Calculated properties

N1 P1 Ru1 (No. 31) by OFR2 → energy of mixing from RuN2 and RuP2 in the Pnnm structure -36.20 meV/atom